Within r²SCAN with semicore states, an O atom (bonded to 3 In and 1 Zn at 1.97 to 2.36 Å) in amorphous indium gallium zinc oxide with an atomic ratio of In:Ga:Zn = 10:1:1 (quenched sample no. 4, free of defects) (remark: such values missed their lab check; a learned potential made the glass; the sign means little, as η is near 1) is found to have a quadrupole coupling C_Q of ¹⁷O of -1.33 MHz.
An O atom (bonded to 3 Ga; 1.76 Å from the defect) at interstitial H (charge -1; as a hydroxyl; nearest metals Ga at 2.5 Å, In at 2.6 Å, Ga at 2.7 Å, In at 2.7 Å and In at 3.5 Å) in non-crystalline In-Ga oxide of metal composition In:Ga = 1:2 was studied in HSE06 on r²SCAN geometries (remark: such values missed their lab check; a learned potential made the glass; metals trap two of the electrons, and in HSE06 such forms are almost never as stable as charge +1; includes a lasting rearrangement of the glass), where its quadrupole coupling C_Q of ¹⁷O equals -4.06 MHz.
Within DFT-r2SCAN, an O atom (bonded to 1 Ga and 2 Zn; to 1 Ga and 3 Zn without the defect; 2.24 Å from the defect) at interstitial H (charge -1; as a hydroxyl; nearest metals Zn at 2.4 Å, Zn at 2.4 Å, Ga at 2.5 Å, In at 2.9 Å and Ga at 2.9 Å) in amorphous InGaZnO₄ with a low mass density of 5.53 g cm⁻³ (remark: such values missed their lab check; a learned potential made the glass; metals trap two of the electrons, and in HSE06 such forms are almost never as stable as charge +1; includes a lasting rearrangement of the glass) is found to have a quadrupole coupling C_Q of ¹⁷O of 3.86 MHz and a field-gradient asymmetry η of 0.72.
Within DFT-r2SCAN, an O atom (bonded to 1 In, 1 Ga and 1 Zn at 1.87 to 2.10 Å) in amorphous indium gallium zinc oxide with an atomic ratio of In:Ga:Zn = 1:1:2 (quenched sample no. 6, free of defects) (remark: such values missed their lab check; a learned potential made the glass; the sign means little, as η is near 1) is found to have a quadrupole coupling C_Q of ¹⁷O of -4.41 MHz and a field-gradient asymmetry η of 0.92.
An O atom (bonded to 2 Ga and 1 Zn; 2.58 Å from the defect) at interstitial H (charge -1; as H on metal; nearest metals Ga at 1.6 Å, Ga at 2.1 Å, Zn at 2.9 Å, Ga at 3.2 Å and Ga at 3.2 Å) in amorphous indium gallium zinc oxide with an atomic ratio of In:Ga:Zn = 2:1:2 was studied in DFT-r2SCAN (remark: such values missed their lab check; a learned potential made the glass; usually not the lowest form at this charge), where its quadrupole coupling C_Q of ¹⁷O equals 4.63 MHz and its field-gradient asymmetry η equals 0.52.
An O atom (bonded to 4 Zn; 2.91 Å from the defect) at interstitial H (charge +1; as a hydroxyl; nearest metals Zn at 2.3 Å, Zn at 2.3 Å, Zn at 2.5 Å, Zn at 2.5 Å and In at 2.6 Å) in non-crystalline In-Zn oxide of metal composition In:Zn = 1:3 was studied in DFT-r2SCAN (remark: such values missed their lab check; a learned potential made the glass), where its quadrupole coupling C_Q of ¹⁷O equals 5.45 MHz and its field-gradient asymmetry η equals 0.13.
An O atom (bonded to 1 In, 1 Ga and 1 Zn at 1.82 to 2.19 Å) in amorphous In-Ga-Zn oxide (In:Ga:Zn = 1:1:4) (defect-free, quenched sample 2) was studied in r²SCAN with semicore states (remark: such values missed their lab check; a learned potential made the glass; the sign means little, as η is near 1), where its quadrupole coupling C_Q of ¹⁷O equals -4.78 MHz.
Within HSE06 on r²SCAN geometries, an O atom (bonded to 1 In and 2 Ga at 1.92 to 2.13 Å) in amorphous In-Ga oxide (In:Ga = 2:1) (defect-free, quenched sample 2) (remark: such values missed their lab check; a learned potential made the glass) is found to have a quadrupole coupling C_Q of ¹⁷O of -3.58 MHz.
An O atom (bonded to 3 Ga; 3.94 Å from the defect) at an O vacancy holding two H (charge +2; as one H on metal and a hydroxyl; the missing O was bonded to 1 Ga and 3 Zn; nearest metals Ga at 1.7 Å, Zn at 2.1 Å, Zn at 2.2 Å, Zn at 2.7 Å and Ga at 3.0 Å) in amorphous indium gallium zinc oxide with an atomic ratio of In:Ga:Zn = 1:3:2 was studied in HSE06 on r²SCAN geometries (remark: such values missed their lab check; a learned potential made the glass; includes a lasting rearrangement of the glass), where its quadrupole coupling C_Q of ¹⁷O equals 3.93 MHz.
Within HSE06 on r²SCAN geometries, an O atom (bonded to 1 Ga and 3 Zn; 2.62 Å from the defect) at an O vacancy holding one H (charge -1; as H on metal; the missing O was bonded to 4 Zn; nearest metals Zn at 1.4 Å, Zn at 1.6 Å, Zn at 1.8 Å, Zn at 2.2 Å and Zn at 3.6 Å) in non-crystalline Ga-Zn oxide of metal composition Ga:Zn = 1:5 (remark: such values missed their lab check; a learned potential made the glass; metals trap two of the electrons, and in HSE06 such forms are almost never as stable as charge +1) is found to have a quadrupole coupling C_Q of ¹⁷O of -3.22 MHz.
Within LAK on r²SCAN geometries, an O atom (bonded to 2 In and 1 Ga; 2.78 Å from the defect) at interstitial H (charge -1; as H on metal; nearest metals Ga at 1.8 Å, In at 1.8 Å, Zn at 2.5 Å, In at 2.8 Å and Ga at 2.8 Å) in amorphous indium gallium zinc oxide with an atomic ratio of In:Ga:Zn = 4:2:3 (remark: such values missed their lab check; a learned potential made the glass; usually not the lowest form at this charge) is found to have a quadrupole coupling C_Q of ¹⁷O of 4.82 MHz.
An O atom (neighbours In at 2.10 Å (which has 5 O), In at 2.12 Å (6 O), In at 2.26 Å (6 O), In at 2.28 Å (5 O); 3.62 Å from the defect) at interstitial H (charge -1; as H on metal; nearest metals Zn at 1.7 Å, In at 2.1 Å, Ga at 2.2 Å, In at 3.2 Å and In at 3.7 Å) in amorphous indium gallium zinc oxide with an atomic ratio of In:Ga:Zn = 4:1:1 was studied in LAK on r²SCAN geometries (remark: such values missed their lab check; a learned potential made the glass; usually not the lowest form at this charge; includes a lasting rearrangement of the glass), where its quadrupole coupling C_Q of ¹⁷O equals 2.74 MHz and its field-gradient asymmetry η equals 0.25.
An O atom (bonded to 4 In at 2.12 to 2.26 Å) in amorphous indium gallium zinc oxide with an atomic ratio of In:Ga:Zn = 3:1:2 (quenched sample no. 7, free of defects) was studied in HSE06 on r²SCAN geometries (remark: such values missed their lab check; a learned potential made the glass), where its quadrupole coupling C_Q of ¹⁷O equals -1.61 MHz.
Within LAK on r²SCAN geometries, an O atom (bonded to 2 In and 1 Ga; 2.89 Å from the defect) at interstitial H (charge -1; as a hydroxyl; nearest metals In at 2.4 Å, In at 2.5 Å, In at 2.6 Å, Ga at 2.9 Å and In at 2.9 Å) in non-crystalline In-Ga oxide of metal composition In:Ga = 3:1 (remark: such values missed their lab check; a learned potential made the glass; it may ionize in a larger cell; metals trap two of the electrons, and in HSE06 such forms are almost never as stable as charge +1) is found to have a quadrupole coupling C_Q of ¹⁷O of 4.97 MHz.
Within DFT-r2SCAN, an O atom (bonded to 3 In and 1 Ga; 2.86 Å from the defect) at an O vacancy holding one H (charge +1; as H on metal; the missing O was bonded to 3 In; nearest metals In at 2.1 Å, In at 2.1 Å, In at 2.1 Å, Ga at 3.5 Å and In at 3.8 Å) in amorphous indium gallium zinc oxide with an atomic ratio of In:Ga:Zn = 3:1:1 (remark: such values missed their lab check; a learned potential made the glass) is found to have a quadrupole coupling C_Q of ¹⁷O of -2.99 MHz and a field-gradient asymmetry η of 0.39.
Within LAK on r²SCAN geometries, an O atom (bonded to 2 Ga and 2 Zn; 2.91 Å from the defect) at interstitial H (charge -1; as a hydroxyl; nearest metals Zn at 2.3 Å, Ga at 2.3 Å, Ga at 2.5 Å, Ga at 3.2 Å and Zn at 3.3 Å) in non-crystalline Ga-Zn oxide of metal composition Ga:Zn = 1:1 (remark: such values missed their lab check; a learned potential made the glass; it may ionize in a larger cell; metals trap two of the electrons, and in HSE06 such forms are almost never as stable as charge +1; includes a lasting rearrangement of the glass) is found to have a quadrupole coupling C_Q of ¹⁷O of -1.39 MHz.